First-principles data

hexagonal C2SSnZr4 in P-6m2, Sn-119 Moessbauer spectrometry by r2SCAN meta-GGA → Sn isomer shift δ (vs. CaSnO3 or SnO2) 2.09 mm/s, quadrupole splitting ΔEQ of Sn 2.64 mm/s, EFG Vzz (Sn) -31.9 ×10²¹ V/m², EFG asymmetry parameter η at the Sn site 0.00